Q: What does r2SCAN+D3(BJ) give for a 2D form of Bi<sub>4</sub>Te<sub>3</sub>Se<sub>3</sub> (+2.25% biaxial strain in its plane)?
A: The CBM depth below vacuum is 5.05 eV.

Task: estimate the DFT (PBE) result for a 2D form of InOCl.
Answer: CBM depth below vacuum 4.85 eV

Task: estimate the DFT (PBE) result for a sheet of CdCaCl4.
Answer: CBM depth below vacuum 4.03 eV

Q: What does RPBE give for a 2D form of SnPtTe<sub>4</sub>?
A: The CBM depth below vacuum is 4.60 eV.

Task: estimate the revPBE result for a 2D form of Bi<sub>2</sub>Sb<sub>2</sub>SeS<sub>3</sub>Te<sub>2</sub> (remark: doubtful).
Answer: CBM depth below vacuum 4.67 eV

Q: What does HSE03 give for a 2D form of MgNiClBr<sub>3</sub>?
A: The CBM depth below vacuum is 4.14 eV.

Q: What does DFT-LDA give for a 2D form of Cr<sub>4</sub>S<sub>3</sub>OBr<sub>4</sub> (+1% biaxial strain in its plane) (remark: doubtful)?
A: The CBM depth below vacuum is 5.52 eV.

Task: estimate the revPBE result for a 2D form of InCl.
Answer: CBM depth below vacuum 2.28 eV